First-principles data

- additional H atom in a-W36Si14N50, multi-cell average, minimum-energy site: r²SCAN (remark: a learned potential made the glass) closest host-atom distance from H 1.31 Å, number of nearest neighbors of H 1.3